| crystal | space group | system | method | ΔV/V [%] |
|---|---|---|---|---|
| HfRhIn5 | P4/mmm | at 1 gigapascals | DFT (r2SCAN) | -1.016 |
| Ta16Cu2Au2AlGa3 | I422 | at 3 GPa | DFT (r2SCAN) | -1.381 |
| W8Pt | I4/mmm | at 12 gigapascals | DFT (r2SCAN) | -3.526 |
| TaMnPd6 | P4/mmm | at 5 gigapascals | DFT-PBEsol | -2.295 |
| HfTaO4 | P4/nmm | at 5 gigapascals | DFT (r2SCAN) | -1.648 |
| Ti3Ru2Fe | P4/mmm | at 12 GPa | DFT (r2SCAN) | -4.794 |
| KMg4PAs2 | P4/mmm | at 3 gigapascals | hybrid DFT (HSE06) | -8.348 |
| V3Nb3Ge2Si | P-62m | at 20 gigapascals | DFT-PBEsol | -8.470 |